| Compound | Symmetry | Method | Static dielectric constant κ | experiment |
|---|---|---|---|---|
| Ca2Cu2HfS5 | C2/m | PBE0 | 21.7 | - |
| tetragonal Ba4Mo3O10 | No. 139 | r2SCAN+U, with PBEsol+U's ε∞ | 21.8 | - |
| orthorhombic K3InP2 | No. 72 | hybrid DFT (HSE06) | 13.1 | - |
| orthorhombic silver metasilicate | No. 19 | DFT (r2SCAN) | 8.9 | - |
| monoclinic MgZn2Se3 | No. 9 | HSEsol | 8.2 | - |
| In3GaTi2O10 | P21 | r2SCAN+U | 30.4 | - |
| orthorhombic Gd3AlO6 | No. 36 | r2SCAN, with HSE06's ε∞ | 14.3 | - |
| monoclinic Sr3La4O9 | No. 9 | hybrid DFT (HSE06) | 27.0 | - |
| tetragonal BeGeAs2 | No. 122 | hybrid DFT (HSE06) | 11.6 | - |
| Bi2TiO5 | Cmc21 | HSEsol | 32.8 | - |
| NdBi3O6 | R3 | r2SCANh | 29.3 | - |
| Sr3Ta2O8 | I41/a | DFT (r2SCAN) | 16.4 | - |
| tetragonal KBa4Bi3O | No. 140 | r2SCANh | 15.2 | - |
| tetragonal Cu2BeSiTe4 | No. 121 | r2SCAN+rVV10 | 11.9 | - |
| monoclinic rubidium tetraperoxomolybdate(VI) | No. 14 | r2SCANh | 6.7 | - |
| triclinic Fe11O12 | No. 2 | r2SCAN+U, with HSE06's ε∞ | 17.7 | - |
| LaGd2CuO6 | P-1 | r2SCAN+U, with HSE06's ε∞ | 16.1 | - |
| orthorhombic magnesium indate | No. 74 | r2SCAN+rVV10 | 10.0 | - |
| Cu2SiSe3 | Cc | r2SCAN+D4 | 12.0 | - |
| triclinic ordered Ga0.5Al1.5O3 | No. 2 | hybrid DFT (HSE06) | 8.9 | - |
| monoclinic Cu2ZnSiSe2S2 | No. 5 | r2SCAN+rVV10 | 9.6 | - |
| defect chalcopyrite HgIn2Te4 | - | r2SCAN+rVV10 | 13.9 | HgIn2Te4 (defect stannite, I-42m): static permittivity = 11.06 (single crystal, in the basal plane, 300 K, infrared reflectivity) |
| orthorhombic Ba2Sc2O5 | No. 55 | PBE0 | 17.9 | - |
| Dy2Te4O11 | C2/c | hybrid DFT (HSE06) | 21.5 | - |
| Na2Cu5Si4O14 | P-1 | r2SCAN+U, with HSE06's ε∞ | 5.9 | - |
| rhombohedral gallium germanium telluride | No. 166 | DFT (r2SCAN) | 11.3 | - |
| tetragonal ordered Mg0.2Cd0.8Te | No. 119 | HSEsol | 9.3 | - |
| chalcopyrite magnesium silicon diphosphide | - | HSEsol | 9.9 | - |
| Mn2FeTaO6 | R3 | r2SCAN+U, with HSE06's ε∞ | 25.7 | - |
| tetragonal digallium triselenide | No. 109 | r2SCANh | 7.8 | - |
| orthorhombic calcium gallium sulfide | No. 70 | r2SCANh | 10.0 | static permittivity = 15 (orthorhombic) |
| monoclinic Ge2VO6 | No. 15 | r2SCAN+U, with HSE06's ε∞ | 14.9 | - |